NaLaHfTiO6 [F-43m] was studied in HSE06, where its theoretical minimum direct band gap equals 3.946 eV.